Simulation summary

Formula; Space group; Functional; Result
BiPuO4; #141; r²SCAN; "Pu–O nearest-neighbor distance 2.29 Å; Bi–O nearest-neighbor distance 2.40 Å"
NbVMo3; #63; r²SCAN; "zz component of the Nb electric-field-gradient tensor in its principal axis system -1.57 ×10²¹ V/m²; asymmetry parameter of the electric field gradient at Nb 0.68; abs(C_Q) for Nb 12.1 MHz; highest nuclear quadrupole resonance frequency of niobium 1.94 MHz; zz component of the V electric-field-gradient tensor in its principal axis system -0.78 ×10²¹ V/m²; asymmetry parameter of the electric field gradient at V 0.14"
CrTa4Te4; #55; r2SCAN+rVV10; average volume per atom 26.3 Å³ per atom
La4Y11S22; #12; r²SCAN; "per-atom electron population of the occupied La(5d) states 1.8; per-atom electron population of the occupied La(4f) states 0.2; occupied La 4f band centre relative to E_F -3.35 eV; per-atom electron population of the occupied Y(4d) states 1.7; per-atom electron population of the occupied S(3p) states 4.7; occupied S 3p band centre relative to E_F -3.90 eV"
BaCeP2; R-3m; HSE06; "calculated direct band gap 1.21 eV; calculated E_g^SOC 0.96 eV"
norbergite-type Fe3BO6; -; r2SCAN+U; "electron density-of-states effective mass 9.9 m0; effective density of states at the conduction band edge at 300 K 7.9e+20 cm^-3; separation between the lowest conduction band and the next one of the same spin 0.01 eV; hole eff. mass 1.6 m0; DOS effective mass m*_DOS (holes) 1.6 m0; valence band effective density of states N_v at 300 K 4.9e+19 cm^-3"
SrCoGe2O6; #15; r2SCAN+U; average volume per atom 12.6 Å³ per atom
La2C2Te; C2/c; r²SCAN; K_0 66 GPa
BaMn(CO3)F2; #176; r2SCAN+U; "per-atom electron population of the occupied Ba(5p) states 6.0; barycentre of the filled part of the Ba 5p band referenced to the valence band edge E_v -11.55 eV; per-atom electron population of the occupied Mn(3d) states 5.2; barycentre of the filled part of the Mn 3d band referenced to the valence band edge E_v -2.23 eV; per-atom electron population of the occupied C(2p) states 1.4; barycentre of the filled part of the C 2p band referenced to the valence band edge E_v -7.17 eV"
Ti3Sn7O20; #65; r2SCAN shifted to the HSE06 gap; "n_∞ 2.06; ε_∞ 4.25; index of refraction at 589 nm 2.11; double refraction at long wavelengths 0.122; Δn at 589 nm 0.128; V_d 28"
LuCoSi; Pnma; r²SCAN; "per-atom electron population of the occupied Si(3p) states 3.1; occupied Si 3p band centre relative to E_F -3.17 eV"
ScNi5Al2; #139; r²SCAN; "abs(C_Q) for Al 1.25 MHz; highest nuclear quadrupole resonance frequency of aluminum 0.374 MHz"